Calculated properties

baddeleyite (zirconium oxide), pair made of an oxygen vacancy and niobium incorporated on the zirconium sublattice, charge -2, spin 1/2, on the O site with 4 Zr at a mean 2.21 Å, about C1 symmetry, nucleus: Zr with 6 O at 2.02 to 2.35 Å, 3.13 Å from the atom with the most spin
functional: HSE
remark: not checked against measurements; the sign means little, as η is near 1
quadrupolar coupling constant of ⁹¹Zr: 21.6 MHz
EFG asymmetry (Vxx − Vyy)/Vzz: 0.92

hafnium zirconate (HfZrO4) [Pc], pair made of lanthanum incorporated on the hafnium sublattice and carbon incorporated on the oxygen sublattice, polar orthorhombic phase, Hf and Zr in alternate (001) planes, charge 0, spin 1/2, on the O site with 2 Hf and 2 Zr at a mean 2.19 Å, about C1 symmetry, nucleus: Zr with 6 O at 2.05 to 2.18 Å and 1 C at 2.59 Å, 2.59 Å from the atom with the most spin
functional: HSE
remark: this charge is never the stable one
quadrupolar coupling constant of ⁹¹Zr: -26.9 MHz
EFG asymmetry (Vxx − Vyy)/Vzz: 0.89
site spin magnetisation (Voronoi-cell integration): 0.076 electrons
spin-up minus spin-down s occupation in the atom's PAW sphere: 0.009 electrons
p-orbital spin population in the atom's PAW sphere: 0.005 electrons
d contribution to the site's PAW-sphere spin magnetisation: 0.040 electrons